Calculated properties

DFT-r2SCAN gives Y2Au3Ga2 [C2/m, #12] a resistivity times mean free path along worst axis of 44.3 ×10⁻¹⁶ Ω m².
r²SCAN+rVV10 predicts that La3Te2S [C2/m, #12] has a field gradient Vzz (S) of 0.14 ×10²¹ V/m², a field gradient's asymmetry (S) of 0.62, a quadrupole coupling size (S) of 0.231 MHz and a highest NQR line (S) of 0.123 MHz.
DFT-r2SCAN gives Mg6InBi [P4/mmm, #123] a field gradient Vzz (In) of -1.90 ×10²¹ V/m², a field gradient's asymmetry (In) of 0.00, a quadrupole coupling size (In) of 35.4 MHz, a highest NQR line (In) of 5.90 MHz, a field gradient Vzz (Bi) of 3.36 ×10²¹ V/m² and a field gradient's asymmetry (Bi) of 0.00.
DFT-r2SCAN predicts that BaNi2In9 [P6/mmm] has a resistivity times mean free path along worst axis of 21.9 ×10⁻¹⁶ Ω m².
DFT-r2SCAN gives NbO(PO4) [Pna21] a hole mass (along c) of 1.4 m_e, a hole mass (along b) of 4.4 m_e and a hole mass (along a) of 17 m_e.
r²SCAN+rVV10 gives BaPbBr4 [P4/mmm, #123] an electron density of states mass of 0.44 m_e, an effective density of conduction states at 300 K of 7.4e+18 per cm³, a distance to the next conduction band of 1.48 eV, a hole mass of 1.2 m_e, a hole density of states mass of 3.5 m_e and an effective density of valence states at 300 K of 1.7e+20 per cm³.
r²SCAN+rVV10 predicts that Cs3GaS3 [C2/m, #12] has a formation energy of -1.36 eV/atom.
DFT-r2SCAN gives YCu8Ga4 [I4/mmm, #139] a plasma frequency of 4.88 eV, a rms Fermi velocity of 6.51 ×10⁵ m/s, a resistivity times mean free path of 14.2 ×10⁻¹⁶ Ω m², a lowest plasma frequency of 4.65 eV, a highest plasma frequency of 5.31 eV and a resistivity times mean free path along best axis of 12.3 ×10⁻¹⁶ Ω m².
r²SCAN+rVV10 shifted to the HSE06 gap predicts that MgHgTe2 [P-4m2] has a refractive index at long wavelengths of 2.76, an electronic permittivity of 7.61, a refractive index at 589 nm of 3.21, a birefringence at long wavelengths of 0.028, a birefringence at 589 nm of 0.026 and an onset of direct absorption at 1 per μm of 1.46 eV.
r²SCAN+U+rVV10 gives KScVCl6 [P-31c] a mean electron effective mass of 29.00 m_e.
r²SCAN+rVV10 gives Na4Bi3VSe8 [R-3m, #166] an energy above hull of 30 meV/atom, a cohesive energy of 3.32 eV/atom, a density of 5.79 g/cm³ and a formation energy with spin-orbit coupling of -0.844 eV/atom.
DFT-r2SCAN predicts that Gd3BiO7 [Cmcm, #63] has a mean Bader charge (Gd) of 2.19 e, a mean Bader charge (Bi) of 2.62 e and a mean Bader charge (O) of -1.31 e.
DFT-HSE06 predicts that Eu3SbN [Pm-3m, #221] has a theoretical band gap of 0.00 eV.
DFT-HSE06 gives KVCl4 [I-4, #82] a theoretical least direct gap of 3.54 eV.
DFT-r2SCAN gives Y2TiS5 [Pnma, #62] a mean electron effective mass of 4.60 m_e.
DFT-r2SCAN predicts that Ti4Nb5In2 [C2/m, #12] has an interband ε2 (0.5 eV) of 106, an interband ε2 (0.75 eV) of 66, an interband ε2 (1 eV) of 51, an interband ε2 (1.25 eV) of 41, an interband ε2 (1.5 eV) of 32 and an interband ε2 (2 eV) of 24.